formula	space group	functional	result
Mg2Ni4Ga3	Cmce	r²SCAN	Im ε_inter at ħω = 3 eV 9.7; Im ε_inter at ħω = 5 eV 7.0
Sr3Ni4As4 (strontium nickel arsenide)	Immm	r²SCAN	Im ε_inter at ħω = 0.5 eV 42; Im ε_inter at ħω = 0.75 eV 24; Im ε_inter at ħω = 1 eV 16; Im ε_inter at ħω = 1.25 eV 15; Im ε_inter at ħω = 1.5 eV 15; Im ε_inter at ħω = 2 eV 8.9
YCo3	R-3m	r²SCAN	Im ε_inter at ħω = 3 eV 13; Im ε_inter at ħω = 5 eV 6.7
Hf4ZrN6	Cmcm	r²SCAN	Im ε_inter at ħω = 0.5 eV 31; Im ε_inter at ħω = 0.75 eV 24; Im ε_inter at ħω = 1 eV 16; Im ε_inter at ħω = 1.25 eV 11; Im ε_inter at ħω = 1.5 eV 4.8; Im ε_inter at ħω = 2 eV 2.2